We ran r²SCAN+rVV10 on Y3Pd (Pnma) and found that its formation energy from the elements is -0.47 eV atom⁻¹.
We ran r²SCAN+rVV10 on triclinic K4Bi2O5 (P-1) and found that its formation energy from the elements is -1.55 eV atom⁻¹.
When SrTi2O5 (Pnma) is calculated with HSE06 hybrid DFT, the formation energy from the elements is -3.25 eV atom⁻¹.
When tetragonal Sr2V5O9 (P4/mmm) is calculated with r2SCAN meta-GGA, the formation energy from the elements is -2.75 eV atom⁻¹.
We ran r²SCAN+U on orthorhombic Ca2MoO4 (Pbca) and found that its formation energy from the elements is -2.80 eV atom⁻¹.
In the lab, Pt3Si (phase not stated) shows a formation enthalpy of -211 kJ/mol (298 K). We ran r2SCAN meta-GGA on Pt3Si (Pnma) and found that its formation energy from the elements is -0.53 eV atom⁻¹.
When triclinic CuSn8Ge15O48 (P1) is calculated with r2SCAN meta-GGA, the formation energy from the elements is -1.67 eV atom⁻¹.
We ran r²SCAN+rVV10 on K6CdBr8 (Fm-3m) and found that its formation energy from the elements is -1.78 eV atom⁻¹.
We ran r²SCAN+rVV10 on hexagonal LaZnGa (P63/mmc) and found that its formation energy from the elements is -0.60 eV atom⁻¹.
When tetragonal Nb8Rh23Pt (P4/mmm) is calculated with r2SCAN meta-GGA, the formation energy from the elements is -0.59 eV atom⁻¹.
When tetragonal Nb3Au2 (I4/mmm) is calculated with r2SCAN meta-GGA, the formation energy from the elements is -0.19 eV atom⁻¹.
We ran r2SCAN meta-GGA on tetragonal U2Re3Si5 (P4/mnc) and found that its formation energy from the elements is -0.50 eV atom⁻¹.
When orthorhombic LaDyO3 (Pnma) is calculated with r2SCAN meta-GGA, the formation energy from the elements is -3.78 eV atom⁻¹.
We ran r2SCAN meta-GGA on hexagonal Pt2TiSi (P63/mmc) and found that its formation energy from the elements is -0.91 eV atom⁻¹.
We ran r2SCAN meta-GGA on cubic Pd16C (Im-3m) (NSP calculation) and found that its formation energy from the elements is 0.03 eV atom⁻¹.
When hexagonal BaZnGe (P63/mmc) is calculated with r2SCAN meta-GGA, the formation energy from the elements is -0.60 eV atom⁻¹.
We ran r2SCAN meta-GGA on Ir6ZnAl5 (Cmmm) and found that its formation energy from the elements is -0.95 eV atom⁻¹.
When rhodarsenide (Rh2As) is calculated with r2SCAN meta-GGA, the formation energy from the elements is -0.42 eV atom⁻¹.
When rhombohedral Ti4C3N (R-3m) is calculated with r2SCAN meta-GGA, the formation energy from the elements is -1.25 eV atom⁻¹.
We ran r²SCAN+rVV10 on monoclinic Bi7RhBr8 (P21/c) and found that its formation energy from the elements is -0.56 eV atom⁻¹.
We ran r2SCAN meta-GGA on tetragonal TaAl2 (I41/amd) and found that its formation energy from the elements is -0.27 eV atom⁻¹.
When orthorhombic Ca2Pt8P (Amm2) is calculated with r2SCAN meta-GGA, the formation energy from the elements is -0.79 eV atom⁻¹.
We ran r2SCAN meta-GGA on hexagonal CaPdIn (P-62m) and found that its formation energy from the elements is -0.75 eV atom⁻¹.
We ran r2SCAN meta-GGA on monoclinic CdGeO3 (C2/c) and found that its formation energy from the elements is -1.64 eV atom⁻¹.
When monoclinic Sc5Se7 (C2/m) is calculated with r2SCAN meta-GGA, the formation energy from the elements is -1.90 eV atom⁻¹.
We ran DFT (PBEsol) on monoclinic Ba2AlGe2 (C2/m) and found that its formation energy from the elements is -0.55 eV atom⁻¹.
We ran r2SCAN meta-GGA on tetragonal Ti3Tc2Ga (P4/mmm) and found that its formation energy from the elements is -0.62 eV atom⁻¹.
When hexagonal Hf3Ga3C5 (P63/mmc) is calculated with r2SCAN meta-GGA, the formation energy from the elements is -0.38 eV atom⁻¹.
When HfZr7N8 (Fm-3m) is calculated with r2SCAN meta-GGA, the formation energy from the elements is -1.93 eV atom⁻¹.
We ran r²SCAN+rVV10 on Sb4Te2Se (R-3m) and found that its formation energy from the elements is -0.14 eV atom⁻¹.
When orthorhombic TbThNi2 (Amm2) is calculated with r2SCAN meta-GGA, the formation energy from the elements is -0.42 eV atom⁻¹.
We ran r²SCAN+rVV10 on 1T-SnSeS and found that its formation energy from the elements is -0.47 eV atom⁻¹.